Hf4SiN3 (space group P6_3/mmc, #194) by r2SCAN -> average QTAIM atomic volume of Hf 12.1 Å^3, average QTAIM atomic volume of Si 21.1 Å^3, average QTAIM atomic volume of N 12.0 Å^3
VNi2B4 (space group Immm) by r2SCAN -> mean atomic volume 7.9 A^3/atom
La2Au4InAl3 (space group P-4m2, #115) by r2SCAN -> E_f -0.79 eV/atom
MgVF4 (space group Cmmm, #65) by r2SCAN+U -> mean combined spin moment of each V atom and the polarization it induces 3 μ_B
Eu2(CN2)Br2 (space group C2/m, #12) by r2SCAN -> VB effective density of states at 300 K 7.3e+20 per cm³, energy offset ΔE to the next same-spin valence band 0.00 eV
bcc Hf by r2SCAN -> minimum Hf–Hf interatomic distance 3.06 Å
Ba2InSe4 (space group P2_1/m, #11) by r2SCAN+rVV10 -> electron occupation of the 5p subshell per barium atom 6.0, barium 5p band centre (filled states only, Fermi level at zero) -12.98 eV, electron occupation of the 5s subshell per indium atom 1.0, indium 5s band centre (filled states only, Fermi level at zero) -6.73 eV, electron occupation of the 5p subshell per indium atom 1.8, electron occupation of the 4p subshell per selenium atom 4.9
ZnNi4O5 (space group Immm, #71) by r2SCAN+U -> bulk modulus divided by modulus of rigidity 2.08, longitudinal sound velocity 7.09 km s⁻¹, transverse elastic wave velocity v_t 3.84 km s⁻¹, average elastic wave velocity v_m 4.28 km s⁻¹, Debye temperature T_D 607 K, lower limit of lattice thermal conductivity 1.9 W/m-K